Computed values

3C-SiC (F-43m) with Tl on 3.12% of the C sites (1.5×10²¹ cm⁻³), periodic array of neutral dopants, at the undoped r2SCAN lattice, no spin-orbit coupling
functional: HSE06 on r²SCAN geometries
remark: not checked against measurements
shift of the valence band maximum on doping, referenced to the host atomic cores: -0.284 eV
spectral weight P_Km(k) of the valence band edge state: 81 %
proportion of the VBM wavefunction residing on Tl: 1.5 %
valence band edge spin splitting (minority minus majority): 0.024 eV

Ga-doped ZnSe (F-43m, 6.9×10²⁰ cm⁻³, 3.12% of Zn sites substituted), periodic charge-neutral doping, pristine r2SCAN lattice constants, SOC not included
functional: LAK on r²SCAN geometries
remark: not checked against measurements; its carriers are neither clearly free nor bound
shift of the valence band maximum on doping, referenced to the host atomic cores: -0.017 eV
spectral weight P_Km(k) of the valence band edge state: 99 %
proportion of the VBM wavefunction residing on Ga: 0.3 %
valence band edge spin splitting (minority minus majority): 0.012 eV

Al:CdSe in the wurtzite (P6₃mc) structure at [Al] = 4.9×10²⁰ cm⁻³, i.e. 2.78% of the Cd sites, neutral dopants in a periodic supercell, lattice constants fixed at the undoped r2SCAN+rVV10 values, without SOC
functional: TASK on r²SCAN geometries
remark: not checked against measurements
shift of the valence band maximum on doping, referenced to the host atomic cores: -0.038 eV
spectral weight P_Km(k) of the valence band edge state: 92 %
proportion of the VBM wavefunction residing on Al: 0.0 %
doping-induced conduction band edge shift (aligned at the host cores): -0.078 eV
fraction of spectral weight preserved at the conduction band edge: 99 %
projection of the CBM state onto Al: 1.2 %

B-doped InAs (F-43m, 2.8×10²⁰ cm⁻³, 1.56% of In sites substituted), neutral dopants in a periodic supercell, lattice constants fixed at the undoped r2SCAN+rVV10 values, without SOC
functional: TASK on r²SCAN geometries
remark: not checked against measurements
shift of the valence band maximum on doping, referenced to the host atomic cores: 0.000 eV
spectral weight P_Km(k) of the valence band edge state: 98 %
proportion of the VBM wavefunction residing on B: 0.1 %
doping-induced conduction band edge shift (aligned at the host cores): -0.084 eV
fraction of spectral weight preserved at the conduction band edge: 96 %
projection of the CBM state onto B: 1.7 %

Si-doped InSb (F-43m, 2.3×10²⁰ cm⁻³, 1.56% of In sites substituted), neutral dopants in a periodic supercell, lattice constants fixed at the undoped r2SCAN+rVV10 values, without SOC
functional: DFT (r2SCAN)
remark: not checked against measurements
shift of the valence band maximum on doping, referenced to the host atomic cores: -0.022 eV
spectral weight P_Km(k) of the valence band edge state: 98 %
proportion of the VBM wavefunction residing on Si: 0.1 %
doping-induced conduction band edge shift (aligned at the host cores): -0.093 eV
fraction of spectral weight preserved at the conduction band edge: 92 %
projection of the CBM state onto Si: 1.9 %

InGaZnO₄ (space group R3m) with 6.25% Y substitution on the In sublattice (7.7×10²⁰ cm⁻³), crystal with separate Ga and Zn layers, neutral dopants in a periodic supercell, undoped r2SCAN lattice parameters, without SOC
functional: DFT (r2SCAN)
remark: not checked against measurements
shift of the valence band maximum on doping, referenced to the host atomic cores: -0.002 eV
spectral weight P_Km(k) of the valence band edge state: 99 %
proportion of the VBM wavefunction residing on Y: 0.1 %
doping-induced conduction band edge shift (aligned at the host cores): 0.078 eV
fraction of spectral weight preserved at the conduction band edge: 97 %
projection of the CBM state onto Y: 0.5 %

1.4×10²¹ cm⁻³ Be-doped InAlP₂ (P-4m2 host, In-site dopant fraction 12.5%), ordered alloy phase, periodic dopants in the neutral charge state, undoped r2SCAN lattice vectors, spin-orbit effects omitted
functional: HSE06 on r²SCAN geometries
remark: not checked against measurements
shift of the valence band maximum on doping, referenced to the host atomic cores: 0.131 eV
spectral weight P_Km(k) of the valence band edge state: 96 %
proportion of the VBM wavefunction residing on Be: 1.0 %
doping-induced conduction band edge shift (aligned at the host cores): 0.107 eV
fraction of spectral weight preserved at the conduction band edge: 98 %
projection of the CBM state onto Be: 2.7 %

Mg-doped GaSb (F-43m, 5.5×10²⁰ cm⁻³, 3.12% of Ga sites substituted), neutral dopants in a periodic supercell, lattice constants fixed at the undoped r2SCAN+rVV10 values, without SOC
functional: LAK on r²SCAN geometries
remark: not checked against measurements
shift of the valence band maximum on doping, referenced to the host atomic cores: 0.057 eV
spectral weight P_Km(k) of the valence band edge state: 98 %
proportion of the VBM wavefunction residing on Mg: 0.3 %
doping-induced conduction band edge shift (aligned at the host cores): 0.068 eV
fraction of spectral weight preserved at the conduction band edge: 92 %
projection of the CBM state onto Mg: 0.1 %

GaAs (F-43m) with Sc on 1.56% of the Ga sites (3.4×10²⁰ cm⁻³), periodic array of neutral dopants, at the undoped r2SCAN lattice, no spin-orbit coupling
functional: LAK on r²SCAN geometries
remark: not checked against measurements
shift of the valence band maximum on doping, referenced to the host atomic cores: -0.033 eV
spectral weight P_Km(k) of the valence band edge state: 98 %
proportion of the VBM wavefunction residing on Sc: 1.7 %
doping-induced conduction band edge shift (aligned at the host cores): 0.021 eV
fraction of spectral weight preserved at the conduction band edge: 95 %
projection of the CBM state onto Sc: 0.0 %

2H-WSe2 (P63/mmc) with Re on 12.5% of the W sites (2.0×10²¹ cm⁻³), bulk layered crystal, periodic array of neutral dopants, at the undoped r2SCAN+rVV10 lattice, site symmetry mm2, no spin-orbit coupling
functional: HSE06 on r²SCAN+rVV10 geometries
remark: not checked against measurements; another form is close in energy, and other methods may prefer it; its carriers are neither clearly free nor bound
shift of the valence band maximum on doping, referenced to the host atomic cores: -0.121 eV
spectral weight P_Km(k) of the valence band edge state: 93 %
proportion of the VBM wavefunction residing on Re: 7.6 %

Br-doped ZnSe (F-43m, 6.25% of Se sites substituted, 1.4×10²¹ cm⁻³), periodic charge-neutral doping, pristine r2SCAN lattice constants, SOC not included
functional: LAK on r²SCAN geometries
remark: not checked against measurements
shift of the valence band maximum on doping, referenced to the host atomic cores: -0.113 eV
spectral weight P_Km(k) of the valence band edge state: 95 %
proportion of the VBM wavefunction residing on Br: 1.6 %
doping-induced conduction band edge shift (aligned at the host cores): -0.119 eV
fraction of spectral weight preserved at the conduction band edge: 99 %
projection of the CBM state onto Br: 2.3 %

Zn₂SnO₄ (P₄₁₂₂) with W replacing 12.5% of the Sn atoms, i.e. 1.5×10²¹ W atoms per cm³, periodic charge-neutral doping, pristine r2SCAN lattice constants, SOC not included
functional: DFT (r2SCAN)
remark: not checked against measurements; dopant states pin the Fermi level, so the carrier count is an estimate
shift of the valence band maximum on doping, referenced to the host atomic cores: -0.032 eV
spectral weight P_Km(k) of the valence band edge state: 98 %
proportion of the VBM wavefunction residing on W: 0.2 %
valence band edge spin splitting (minority minus majority): 0.013 eV
doping-induced conduction band edge shift (aligned at the host cores): 0.107 eV
fraction of spectral weight preserved at the conduction band edge: 92 %

c-SrTiO₃:Zr (Pm-3m) with Zr_Ti on 6.25% of Ti sites, 1.0×10²¹ cm⁻³, periodic charge-neutral doping, pristine r2SCAN lattice constants, SOC not included
functional: LAK on r²SCAN geometries
remark: not checked against measurements; forms that distort the whole host were lower
shift of the valence band maximum on doping, referenced to the host atomic cores: -0.027 eV
spectral weight P_Km(k) of the valence band edge state: 100 %
proportion of the VBM wavefunction residing on Zr: 0.0 %
doping-induced conduction band edge shift (aligned at the host cores): 0.040 eV
fraction of spectral weight preserved at the conduction band edge: 87 %
projection of the CBM state onto Zr: 0.8 %

B-doped GaAs (F-43m, 3.4×10²⁰ cm⁻³, 1.56% of Ga sites substituted), periodic charge-neutral doping, pristine r2SCAN lattice constants, SOC not included
functional: LAK on r²SCAN geometries
remark: not checked against measurements
shift of the valence band maximum on doping, referenced to the host atomic cores: 0.000 eV
spectral weight P_Km(k) of the valence band edge state: 99 %
proportion of the VBM wavefunction residing on B: 0.2 %
doping-induced conduction band edge shift (aligned at the host cores): -0.078 eV
fraction of spectral weight preserved at the conduction band edge: 86 %
projection of the CBM state onto B: 2.7 %

4H polytype of SiC (P6₃mc) in which magnesium occupies 1.56% of the carbon sites (7.6×10²⁰ dopants per cm³), q = 0 dopants repeated periodically, hexagonal site bonded to 4 Si, r2SCAN lattice constants of the undoped host, Cₛ site symmetry, spin-orbit omitted
functional: HSE06 on r²SCAN geometries
remark: not checked against measurements; another form is close in energy, and other methods may prefer it
shift of the valence band maximum on doping, referenced to the host atomic cores: -0.090 eV
spectral weight P_Km(k) of the valence band edge state: 89 %
proportion of the VBM wavefunction residing on Mg: 0.3 %
valence band edge spin splitting (minority minus majority): 0.019 eV
doping-induced conduction band edge shift (aligned at the host cores): 0.096 eV
fraction of spectral weight preserved at the conduction band edge: 84 %

S-doped 4H-SiC (P6₃mc, 1.3×10²¹ cm⁻³, 2.78% of C sites substituted), q = 0 dopants repeated periodically, hexagonal site bonded to 4 Si, r2SCAN lattice constants of the undoped host, Cₛ site symmetry, spin-orbit omitted
functional: TASK on r²SCAN geometries
remark: not checked against measurements; another form is close in energy, and other methods may prefer it
shift of the valence band maximum on doping, referenced to the host atomic cores: -0.067 eV
spectral weight P_Km(k) of the valence band edge state: 98 %
proportion of the VBM wavefunction residing on S: 2.8 %

InGaZnO₄ (space group R3m) with 4% Ta substitution on the In sublattice (4.9×10²⁰ cm⁻³), crystal with separate Ga and Zn layers, neutral dopants in a periodic supercell, undoped r2SCAN lattice parameters, without SOC
functional: DFT (r2SCAN)
remark: not checked against measurements
shift of the valence band maximum on doping, referenced to the host atomic cores: 0.010 eV
spectral weight P_Km(k) of the valence band edge state: 99 %
proportion of the VBM wavefunction residing on Ta: 0.0 %
doping-induced conduction band edge shift (aligned at the host cores): -0.014 eV
fraction of spectral weight preserved at the conduction band edge: 99 %
projection of the CBM state onto Ta: 0.7 %

2H-phase WSe₂ (P63/mmc) with 4.17% Zr-for-W substitution (dopant concentration 6.7×10²⁰ cm⁻³), non-SOC calculation, bulk layered phase, ordered array of charge-neutral dopants, undoped lattice constants from r2SCAN+rVV10
functional: r²SCAN on r²SCAN+rVV10 geometries
remark: not checked against measurements
shift of the valence band maximum on doping, referenced to the host atomic cores: 0.127 eV
spectral weight P_Km(k) of the valence band edge state: 87 %
proportion of the VBM wavefunction residing on Zr: 4.2 %
doping-induced conduction band edge shift (aligned at the host cores): 0.045 eV
fraction of spectral weight preserved at the conduction band edge: 96 %
projection of the CBM state onto Zr: 0.5 %

c-SrTiO₃:Ce (Pm-3m) with Ce_Sr on 6.25% of Sr sites, 1.0×10²¹ cm⁻³, periodic charge-neutral doping, pristine r2SCAN lattice constants, SOC not included
functional: LAK on r²SCAN geometries
remark: not checked against measurements; forms that distort the whole host were lower
shift of the valence band maximum on doping, referenced to the host atomic cores: -0.061 eV
spectral weight P_Km(k) of the valence band edge state: 99 %
proportion of the VBM wavefunction residing on Ce: 0.3 %
valence band edge spin splitting (minority minus majority): 0.000 eV
doping-induced conduction band edge shift (aligned at the host cores): 0.058 eV
fraction of spectral weight preserved at the conduction band edge: 100 %

S-doped BAs (F-43m, 5.7×10²⁰ cm⁻³, 1.56% of As sites substituted), periodic charge-neutral doping, pristine r2SCAN lattice constants, SOC not included
functional: LAK on r²SCAN geometries
remark: not checked against measurements
shift of the valence band maximum on doping, referenced to the host atomic cores: -0.039 eV
spectral weight P_Km(k) of the valence band edge state: 99 %
proportion of the VBM wavefunction residing on S: 0.4 %
doping-induced conduction band edge shift (aligned at the host cores): -0.075 eV
fraction of spectral weight preserved at the conduction band edge: 95 %
projection of the CBM state onto S: 4.6 %

MgZnO₂:Hf (space group Pmc2₁) with Hf substituting 6.25% of Mg, [Hf_Mg] = 1.3×10²¹ cm⁻³, ordered alloy phase, periodic dopants in the neutral charge state, undoped r2SCAN lattice vectors, spin-orbit effects omitted
functional: LAK on r²SCAN geometries
remark: not checked against measurements
shift of the valence band maximum on doping, referenced to the host atomic cores: -0.077 eV
spectral weight P_Km(k) of the valence band edge state: 89 %
proportion of the VBM wavefunction residing on Hf: 0.2 %
doping-induced conduction band edge shift (aligned at the host cores): -0.134 eV
fraction of spectral weight preserved at the conduction band edge: 99 %
projection of the CBM state onto Hf: 2.3 %

GaSb (F-43m) with C on 1.56% of the Sb sites (2.7×10²⁰ cm⁻³), periodic array of neutral dopants, at the undoped r2SCAN+rVV10 lattice, no spin-orbit coupling
functional: LAK on r²SCAN geometries
remark: not checked against measurements
shift of the valence band maximum on doping, referenced to the host atomic cores: 0.007 eV
spectral weight P_Km(k) of the valence band edge state: 98 %
proportion of the VBM wavefunction residing on C: 0.6 %
doping-induced conduction band edge shift (aligned at the host cores): -0.109 eV
fraction of spectral weight preserved at the conduction band edge: 90 %
projection of the CBM state onto C: 2.1 %

heavily vanadium-doped germanium (Fd-3m, 3.12% of sites substituted, 1.4×10²¹ cm⁻³), neutral dopants arranged periodically, fixed undoped r2SCAN cell, without spin-orbit interaction, E_c evaluated at L
functional: LAK on r²SCAN geometries
remark: not checked against measurements
shift of the valence band maximum on doping, referenced to the host atomic cores: -0.159 eV
spectral weight P_Km(k) of the valence band edge state: 75 %
proportion of the VBM wavefunction residing on V: 17 %
valence band edge spin splitting (minority minus majority): 0.210 eV
doping-induced conduction band edge shift (aligned at the host cores): 0.141 eV
fraction of spectral weight preserved at the conduction band edge: 74 %

γ-InSe (R3m) doped with Cd on 2% of the In sites (3.4×10²⁰ cm⁻³), bulk layered crystal, periodic neutral dopants, site beside 3 Se and 1 In (upper half of its layer, along z), undoped r2SCAN+rVV10 lattice, site symmetry 3m, no SOC
functional: LAK on r²SCAN+rVV10 geometries
remark: not checked against measurements; another form is close in energy, and other methods may prefer it
shift of the valence band maximum on doping, referenced to the host atomic cores: 0.054 eV
spectral weight P_Km(k) of the valence band edge state: 97 %
proportion of the VBM wavefunction residing on Cd: 1.5 %
doping-induced conduction band edge shift (aligned at the host cores): 0.040 eV
fraction of spectral weight preserved at the conduction band edge: 99 %
projection of the CBM state onto Cd: 0.5 %

Ge-doped AlSb (F-43m, 6.25% of Al sites substituted, 1.1×10²¹ cm⁻³), neutral dopants in a periodic supercell, lattice constants fixed at the undoped r2SCAN+rVV10 values, without SOC
functional: HSE06 on r²SCAN geometries
remark: not checked against measurements; its carriers are neither clearly free nor bound
shift of the valence band maximum on doping, referenced to the host atomic cores: -0.033 eV
spectral weight P_Km(k) of the valence band edge state: 99 %
proportion of the VBM wavefunction residing on Ge: 1.2 %

tin-doped P6₃mc InN with 2.78% substitution on the indium sublattice (8.9×10²⁰ dopant atoms/cm³), periodic charge-neutral doping, pristine r2SCAN lattice constants, SOC not included
functional: LAK on r²SCAN geometries
remark: not checked against measurements
shift of the valence band maximum on doping, referenced to the host atomic cores: -0.034 eV
spectral weight P_Km(k) of the valence band edge state: 96 %
proportion of the VBM wavefunction residing on Sn: 0.2 %
doping-induced conduction band edge shift (aligned at the host cores): -0.080 eV
fraction of spectral weight preserved at the conduction band edge: 99 %
projection of the CBM state onto Sn: 1.6 %

Ge-doped AlAs (F-43m, 6.8×10²⁰ cm⁻³, 3.12% of Al sites substituted), periodic charge-neutral doping, pristine r2SCAN lattice constants, SOC not included
functional: TASK on r²SCAN geometries
remark: not checked against measurements
shift of the valence band maximum on doping, referenced to the host atomic cores: -0.013 eV
spectral weight P_Km(k) of the valence band edge state: 100 %
proportion of the VBM wavefunction residing on Ge: 0.7 %
valence band edge spin splitting (minority minus majority): 0.018 eV
doping-induced conduction band edge shift (aligned at the host cores): -0.025 eV
fraction of spectral weight preserved at the conduction band edge: 99 %

2H-phase WSe₂ (P63/mmc) with 2.08% O-for-Se substitution (dopant concentration 6.7×10²⁰ cm⁻³), non-SOC calculation, bulk layered phase, ordered array of charge-neutral dopants, undoped lattice constants from r2SCAN+rVV10
functional: HSE06 on r²SCAN+rVV10 geometries
remark: not checked against measurements
shift of the valence band maximum on doping, referenced to the host atomic cores: 0.039 eV
spectral weight P_Km(k) of the valence band edge state: 97 %
proportion of the VBM wavefunction residing on O: 1.2 %
doping-induced conduction band edge shift (aligned at the host cores): 0.044 eV
fraction of spectral weight preserved at the conduction band edge: 96 %
projection of the CBM state onto O: 0.2 %

Zn₂SnO₄ (P₄₁₂₂) with In replacing 12.5% of the Zn atoms, i.e. 3.1×10²¹ In atoms per cm³, neutral dopant in a periodic supercell, site coordinated by 4 O, undoped r2SCAN lattice parameters, site symmetry 2, without SOC
functional: DFT (r2SCAN)
remark: not checked against measurements; another form is close in energy, and other methods may prefer it
shift of the valence band maximum on doping, referenced to the host atomic cores: -0.097 eV
spectral weight P_Km(k) of the valence band edge state: 98 %
proportion of the VBM wavefunction residing on In: 0.4 %
doping-induced conduction band edge shift (aligned at the host cores): -0.384 eV
fraction of spectral weight preserved at the conduction band edge: 97 %
projection of the CBM state onto In: 15 %

AlP (F-43m) with Si on 6.25% of the Al sites (1.5×10²¹ cm⁻³), periodic array of neutral dopants, at the undoped r2SCAN lattice, no spin-orbit coupling
functional: TASK on r²SCAN geometries
remark: not checked against measurements
shift of the valence band maximum on doping, referenced to the host atomic cores: -0.057 eV
spectral weight P_Km(k) of the valence band edge state: 98 %
proportion of the VBM wavefunction residing on Si: 0.7 %
doping-induced conduction band edge shift (aligned at the host cores): -0.161 eV
fraction of spectral weight preserved at the conduction band edge: 98 %
projection of the CBM state onto Si: 6.8 %

fluorine-doped P6₃mc GaN with 1.39% substitution on the nitrogen sublattice (6.1×10²⁰ dopant atoms/cm³), neutral dopant superlattice, lattice fixed at the undoped r2SCAN value, C_s site, without SOC
functional: TASK on r²SCAN geometries
remark: not checked against measurements; another form is close in energy, and other methods may prefer it
shift of the valence band maximum on doping, referenced to the host atomic cores: -0.042 eV
spectral weight P_Km(k) of the valence band edge state: 95 %
proportion of the VBM wavefunction residing on F: 0.1 %
doping-induced conduction band edge shift (aligned at the host cores): 0.152 eV
fraction of spectral weight preserved at the conduction band edge: 86 %
projection of the CBM state onto F: 0.5 %

Si3Ge (P-4m2) with Ti on 6.25% of the Ge sites (7.5×10²⁰ cm⁻³), ordered alloy, periodic array of neutral dopants, at the undoped r2SCAN lattice, no spin-orbit coupling
functional: TASK on r²SCAN geometries
remark: not checked against measurements
shift of the valence band maximum on doping, referenced to the host atomic cores: -0.134 eV
spectral weight P_Km(k) of the valence band edge state: 89 %
proportion of the VBM wavefunction residing on Ti: 13 %